Calculated properties

| Formula | Functional | Remark | Thermochemical threshold Eth(0 K) [eV] |
|---|---|---|---|
| gas-phase dissociative ionization e⁻ + GeMe3(OPh) → GeMe3⁺ + OPh + 2 e⁻ | r2SCAN-D4//ωB97X-D3(BJ) | not checked against measurements | 9.50 |
| the gas-phase dissociative ionization e⁻ + GeCl2(NEt2) → GeCl2 + NEt2⁺ (rearranged) + 2 e⁻ | PBE0-D3(BJ)//ωB97X-D3(BJ) | not checked against measurements | 6.40 |
| the gas-phase dissociative ionization e⁻ + Ti(OtBu)2 → Ti(OtBu)⁺ (rearranged) + OtBu + 2 e⁻ | B2GP-PLYP-D3(BJ)//ωB97X-D3(BJ) | not checked against measurements | 11.29 |
| gas-phase dissociative ionization e⁻ + RuCpH → RuCp⁺ + H + 2 e⁻ | PBE0-D3(BJ)//ωB97X-D3(BJ) | not checked against measurements | 8.81 |
| dissociative electron ionisation of isolated Ru(CO)3(N2) (products: Ru(CO)3, N2⁺, 2 e⁻) | ωB97M-V//ωB97X-D3(BJ) | not checked against measurements | 16.75 |
| the gas-phase ion-pair formation e⁻ + CrOCl4 → CrCl4⁺ + O⁻ + e⁻ | ωB97M-V//ωB97X-D3(BJ) | not checked against measurements; spin-contaminated | 10.96 |
| gas-phase dissociative electron attachment e⁻ + Ir(MeCp)(C2H4) → Ir(C2H4) + MeCp⁻ | r2SCAN-D4//ωB97X-D3(BJ) | not checked against measurements | 2.35 |
| the gas-phase dissociative ionization e⁻ + GaCl2(AsH3) → GaCl2 + AsH3⁺ + 2 e⁻ | ωB97M-V//ωB97X-D3(BJ) | not checked against measurements | 10.03 |